Computed values

Within r2SCAN, orthorhombic Ga2STe2 (Imm2, #44) (6 GPa) (remark: without LO-TO splitting) is found to have an ω_max(Γ) of 395 cm⁻¹.
Within r2SCAN, tetragonal MgGa2PbN4 (I-42m, #121) (fixed MgGa2SnN4 cell) (remark: without LO-TO splitting) is found to have an ω_max(Γ) of 645 cm⁻¹.
trigonal Cu3O (P-31m, #162) was studied in SevenNet-l3i5 (machine-learned potential) (remark: doubtful: it relaxed to a cell whose proportions differ from the given one's by over 8%; without LO-TO splitting), where its ω_max(Γ) equals 353 cm⁻¹.
trigonal Ti2Mo2Se5Te3 (P3m1, #156) was studied in r²SCAN+rVV10 (remark: without LO-TO splitting), where its ω_max(Γ) equals 335 cm⁻¹.
Within r2SCAN, tetragonal Cs2ClBr (P4/mmm, #123) (remark: without LO-TO splitting) is found to have an ω_max(Γ) of 90 cm⁻¹.
Within r2SCAN, KRb3AuICl2 (Pm) (remark: without LO-TO splitting) is found to have an ω_max(Γ) of 131 cm⁻¹.
tetragonal Ir3Ga2Al (P4/mmm, #123) was studied in r2SCAN (remark: without LO-TO splitting), where its ω_max(Γ) equals 379 cm⁻¹.
Within rev-vdW-DF2, trigonal calcium chloride (CaCl2) (P-3m1, #164) (remark: without LO-TO splitting) is found to have an ω_max(Γ) of 246 cm⁻¹.
Within PBEsol, monoclinic SnPtS4 (P2/m, #10) (remark: without LO-TO splitting) is found to have an ω_max(Γ) of 372 cm⁻¹.
tetragonal Cs3AuI2 (I4/mmm, #139) was studied in PBEsol (remark: without LO-TO splitting), where its ω_max(Γ) equals 71 cm⁻¹.
Within HSE06+D3(BJ), rhombohedral Ag2TeBr6 (R-3, #148) (fixed Ag2TeCl6 cell) (remark: without LO-TO splitting) is found to have an ω_max(Γ) of 197 cm⁻¹.
Within PET-OMat-S (machine-learned potential), monoclinic Pb2CrSbO6 (C2/m, #12) (remark: without LO-TO splitting) is found to have an ω_max(Γ) of 711 cm⁻¹.
YNiP (P63/mmc) was studied in PET-OMat-S (machine-learned potential) (remark: without LO-TO splitting), where its ω_max(Γ) equals 344 cm⁻¹.
hexagonal Hf4InGeN2 (P-6m2, #187) was studied in PBEsol (remark: without LO-TO splitting), where its ω_max(Γ) equals 545 cm⁻¹.
VWMoRu (F-43m) was studied in PBEsol (remark: without LO-TO splitting), where its ω_max(Γ) equals 238 cm⁻¹.
Within PET-MAD-S 1.6 (machine-learned potential), SnGe3Si6 (Imm2) (+3% biaxial strain in the (100) plane) (remark: without LO-TO splitting) is found to have an ω_max(Γ) of 465 cm⁻¹.
Within r2SCAN, B2PSb (I-42d) (remark: without LO-TO splitting) is found to have an ω_max(Γ) of 753 cm⁻¹.
Within r2SCAN, tetragonal CaCdBi (I4/mmm, #139) (remark: without LO-TO splitting) is found to have an ω_max(Γ) of 177 cm⁻¹.
Within PBEsol, monoclinic W4Nb3Mo (Cm, #8) (+0.75% biaxial strain parallel to (001)) (remark: without LO-TO splitting) is found to have an ω_max(Γ) of 275 cm⁻¹.
trigonal Ga5AlN2P4 (P3m1, #156) (-0.8% biaxial strain parallel to (11-20)) was studied in PBEsol (remark: without LO-TO splitting), where its ω_max(Γ) equals 627 cm⁻¹.
Within PBEsol, rhombohedral Ga5AsSb4 (R3m, #160) (remark: without LO-TO splitting) is found to have an ω_max(Γ) of 247 cm⁻¹.
monoclinic Ru3Cu2Al5 (P2/m, #10) was studied in MACE-MPA-0 (machine-learned potential) (remark: without LO-TO splitting), where its ω_max(Γ) equals 380 cm⁻¹.
Within HSE06, monoclinic Ag2HgSiS3Se (Cm, #8) (remark: without LO-TO splitting) is found to have an ω_max(Γ) of 506 cm⁻¹.
Y5C (R-3m) (on the lattice of La5C) was studied in rVV10 (remark: without LO-TO splitting), where its ω_max(Γ) equals 325 cm⁻¹.